Calculated properties

Q: What does LDA give for SrCuO2 (Cmcm)?
A: The DOS within ~0.2 eV of E_F is 0.170 states/eV per atom.

Q: What does rev-vdW-DF2 give for trigonal Mo3S5Te (P3m1, #156)?
A: The mean atomic volume is 19 A^3/atom.

Q: What does SevenNet-0 (machine-learned potential) give for trigonal Sb2CuCS2 (P3m1, #156) (remark: doubtful: it relaxed to a cell whose proportions differ from the given one's by over 8%)?
A: The lowest zone-center optical phonon frequency (negative if imaginary) is -55.40 cm-1.

Task: estimate the SevenNet-0 (machine-learned potential) result for tetragonal K2ZnH4 (I4/mmm, #139) (remark: without LO-TO splitting).
Answer: highest optical phonon frequency at Γ 1170 cm-1